Computed values

WC gives a Rh-for-Pt substitution (site 3 of 3) in a sheet of VPt3S2Se6 (16.7% Rh-doped) a calculated HOMO-LUMO gap of 0.074 eV. DD-RSH-CAM predicts that a neutral Cs vacancy in Cs3PS3 (R3m) (28-atom cell) has a calculated HOMO-LUMO gap of 2.354 eV, a total spin moment m_s of the cell of 1 μ_B and a max. atomic spin moment m_s of 0.222 μ_B. vdW-DF gives a S-for-P substitution in In6PAs2Sb3 (P3m1) (1 in every 4 substituted) a calculated HOMO-LUMO gap of 0.000 eV. HSE06 gives Y8CGe3Te4 (R-3m) a calculated HOMO-LUMO gap of 0.000 eV. HSE06 gives a Ru-for-Sn substitution in Cu3Au-type Pd3Sn (1 in every 8 substituted) (remark: doubtful: the moment doesn't fit the electron count, so bands are partly filled on this k-mesh) a calculated HOMO-LUMO gap of 0.000 eV, a total spin moment m_s of the cell of 4.25 μ_B and a max. atomic spin moment m_s of 3.000 μ_B. r2SCAN+D3(BJ) gives a Sb-for-S substitution in β-gallium monosulfide (P6_3/mmc) (1 in every 16 substituted) a calculated HOMO-LUMO gap of 0.000 eV. DD-r2SCANH predicts that a N-for-O substitution (site 2 of 3) in BaO6Cl2 (Fdd2) (1 in every 24 substituted) has a calculated HOMO-LUMO gap of 5.781 eV, a total spin moment m_s of the cell of 1 μ_B and a max. atomic spin moment m_s of 0.461 μ_B. SG4 predicts that a neutral Se-on-S antisite (site 2 of 3) in Ge7S3SeTe3 (P1) (70-atom cell) has a calculated HOMO-LUMO gap of 0.039 eV. r2SCAN gives neutral interstitial P in TaNb2P3 (Cm) (48-atom host supercell) a calculated HOMO-LUMO gap of 0.000 eV. DSH gives a neutral Ca-on-I antisite (site 1 of 2) in Ca2HgI4 (R-3m) (28-atom host supercell) a calculated HOMO-LUMO gap of 0.000 eV and a max. atomic spin moment m_s of 0.048 μ_B. TASK predicts that a neutral Br vacancy defect (site 6 of 6) in CsAg3Br6 (P1) (30-atom host supercell) (remark: doubtful: a missing or small moment may come from starting with too little spin, or none) has a calculated HOMO-LUMO gap of 0.000 eV. PBE0 gives copper(II) tantalate (Imm2) a calculated HOMO-LUMO gap of 3.950 eV and a max. atomic spin moment m_s of 0.756 μ_B. PBEsol gives SrCaAgBi (F-43m) a calculated HOMO-LUMO gap of 0.104 eV. HISS gives La2PdO2 (I4/mmm) a calculated HOMO-LUMO gap of 0.097 eV. HSE06 predicts that a neutral As-on-Ga antisite (site 2 of 3) in In4Ga3As7 (P1) (28-atom host supercell) has a calculated HOMO-LUMO gap of 0.000 eV. HSE06 predicts that a Si-for-Al substitution (site 2 of 5) in Ga3Al5P5As3 (Cm) (20% Si-doped) has a calculated HOMO-LUMO gap of 0.000 eV. r2SCAN+rVV10 predicts that a Te-for-Se substitution in Ag2HgSnS2Se2 (C2) (1 in every 8 substituted) has a calculated HOMO-LUMO gap of 0.051 eV. HSE06 predicts that neutral interstitial Mn in BaMnS2O8 (R-3) (36-atom host supercell) (remark: doubtful: two programs disagree under PBEsol) has a calculated HOMO-LUMO gap of 3.635 eV and a total spin moment m_s of the cell of 20 μ_B. HSE06 predicts that neutral interstitial Gd in CsGdTe4 (P4/nbm) (24-atom host supercell) has a calculated HOMO-LUMO gap of 0.000 eV. vdW-DF3-opt1 predicts that stannite-type CZGSe has a calculated HOMO-LUMO gap of 0.000 eV. optB88-vdW predicts that TiPt2S5Se (P3m1) has a calculated HOMO-LUMO gap of 0.000 eV. PBEsol predicts that a Ge-for-Bi substitution (site 1 of 2) in Bi4V2O11 (P-1) (1 in every 8 substituted) has a calculated HOMO-LUMO gap of 0.000 eV. r2SCAN predicts that neutral interstitial Fe in Na4FeO3 (Cc) (48-atom host supercell) has a calculated HOMO-LUMO gap of 0.132 eV. PBEsol predicts that Sn substituting for Al (next to 2 As and 2 Se) in CuAl3As2Se2 (P-4m2) (1 in 12) has a calculated HOMO-LUMO gap of 0.000 eV.